Calculations on an ordered monolayer of the amine C18H39N (R-NH2 → RNH2*, R = octadecyl) on bare Pd(111) (4.36 molecules per nm², 2 per cell) with rev-vdW-DF2 (remark: this kind of calculation missed its lab check; r2SCAN+rVV10's magnetism here may be an artefact; such changes were mostly too negative) yield an overlayer-induced change in work function ΔW of -2.98 eV.
Calculations on an ordered monolayer of the amine C12H27N (R-NH2 → RNH2*, R = dodecyl) on clean (001) surface of tetragonal, β-Mo2N-structured W2N (5.46 molecules/nm², 1 per cell) with BEEF-vdW on rev-vdW-DF2 geometries (remark: this kind of calculation missed its lab check; such changes were mostly too negative; its size may be too small, as electrons can leak through the layer) yield an overlayer-induced change in work function ΔW of -2.30 eV.
With r2SCAN+rVV10 on rev-vdW-DF2 geometries, we obtain for an ordered monolayer of the sulfonic acid C18H38O3S (R-SO3H → RSO3* + ½ H2, R = octadecyl) on clean silver (111) surface (4.63 molecules/nm², 1 per cell) (remark: this kind of calculation missed its lab check; such changes were mostly too negative) an overlayer-induced change in work function ΔW of -1.03 eV.
Calculations on an ordered monolayer of the carboxylic acid C7H6O2 (R-COOH → RCOO* + ½ H2, R = phenyl) on bare θ-TaN(0001), ending in Ta (3.36 molecules/nm², 1 per cell) with optB88-vdW on rev-vdW-DF2 geometries (remark: this kind of calculation missed its lab check; such changes were mostly too negative; noisy by about 0.05 eV; a carboxylate has bent over, and binds through its carbon too) yield an overlayer-induced change in work function ΔW of -1.90 eV.